Computed values

1. Cs2Cu2TiGeS6 in C2: r2SCAN+rVV10 crystal density 3.80 g/cm3, energy relative to competing phases 61 meV/atom, cohesive energy Ec 4.12 eV atom⁻¹
2. Zr6SiSb2 in Immm: DFT (r2SCAN) crystal density 6.99 g/cm3, energy relative to competing phases 59 meV/atom, cohesive energy Ec 5.63 eV atom⁻¹, total DOS at the Fermi energy 0.71 per eV per atom
3. PdAg3 in I4/mmm: DFT (r2SCAN) crystal density 10.76 g/cm3, energy relative to competing phases 0 meV/atom, cohesive energy Ec 3.25 eV atom⁻¹, total DOS at the Fermi energy 0.26 per eV per atom
4. Ga6Te5Se in P-1: r2SCAN+rVV10 crystal density 5.33 g/cm3, energy relative to competing phases 7 meV/atom, cohesive energy Ec 3.24 eV atom⁻¹
5. Ba2La5As4S3 in I4/mmm: DFT (r2SCAN) crystal density 5.39 g/cm3, energy relative to competing phases 38 meV/atom, cohesive energy Ec 5.22 eV atom⁻¹, total DOS at the Fermi energy 0.18 per eV per atom
6. LiZnGa3As4 in P-43m: r2SCAN+rVV10 crystal density 5.18 g/cm3, cohesive energy Ec 3.20 eV atom⁻¹
7. PbBiTe3 in R3m: r2SCAN+rVV10 crystal density 7.80 g/cm3, energy relative to competing phases 96 meV/atom, cohesive energy Ec 2.87 eV atom⁻¹, total DOS at the Fermi energy 0.73 per eV per atom
8. ScNbO4 in C2/m: DFT (r2SCAN) crystal density 4.08 g/cm3, cohesive energy Ec 6.98 eV atom⁻¹